DFT results

Task: estimate the r2SCAN result for MnFeZn<sub>2</sub> (I4/mmm, tetragonal).
Answer: ρλ product along the least favorable axis 9.82 ×10⁻¹⁶ Ω m² and current spin polarization 49 %

Task: estimate the r2SCAN result for CaMg<sub>2</sub>Ru (Cmcm, orthorhombic).
Answer: ρλ product along the least favorable axis 24.3 ×10⁻¹⁶ Ω m²